Compound & Functional & Remark & Log10 of the high-pressure rate constant in s⁻¹ (200 °C) & Log10 of the high-pressure rate constant in s⁻¹ (300 °C) & Log10 of the high-pressure rate constant in s⁻¹ (400 °C) \\
\hline
the gas-phase reaction AsH2(NEtMe) → AsH3 + MeN=CHMe & transition-state theory on r2SCAN-D4//ωB97M-V & not checked against measurements & -12.3 & -7.8 & -4.6 \\